Calculated properties

HSE run on InAlSb2 in P3m1, +1% biaxial strain in the (0001) plane, other dimensions held finished: calculated VBM–CBM gap = 0.92 eV
DFT-LDA run on Fe2HfTiO6 in R3, at 1.5 GPa finished: calculated VBM–CBM gap = 0.65 eV